interstitial hydrogen close to the interface of o-Hf<sub>0.5</sub>Zr<sub>0.5</sub>O<sub>2</sub>(100) with amorphous Al<sub>2</sub>O<sub>3</sub>, 1.4 Å inside a-Al<sub>2</sub>O<sub>3</sub> from interface 1, coordinated by 1 O (q = +1) or by 1 Hf and 1 Zr (q = -1) by HISS (remark: one site in one model; shallow levels aren't counted; its depth differs with its charge) -> stable charge q for E<sub>F</sub> at the VBM of orthorhombic Hf<sub>0.5</sub>Zr<sub>0.5</sub>O<sub>2</sub> 1 e, thermodynamically stable charge state at E<sub>F</sub> = E<sub>CBM</sub> of orthorhombic Hf<sub>0.5</sub>Zr<sub>0.5</sub>O<sub>2</sub> -1 e
interstitial oxygen close to the interface of o-Hf<sub>0.5</sub>Zr<sub>0.5</sub>O<sub>2</sub>(100) with amorphous SiO<sub>2</sub>, 4.4 Å from interface 1 in a-SiO<sub>2</sub>, bonded to 2 Si for q = 0 and to 2 Si for q = -2 by TASK (remark: one site in one model; shallow levels aren't counted; the defect moves or rebonds away from this site; its depth differs with its charge) -> stable charge q for E<sub>F</sub> at the VBM of orthorhombic Hf<sub>0.5</sub>Zr<sub>0.5</sub>O<sub>2</sub> 0.00 e, thermodynamically stable charge state at E<sub>F</sub> = E<sub>CBM</sub> of orthorhombic Hf<sub>0.5</sub>Zr<sub>0.5</sub>O<sub>2</sub> -2 e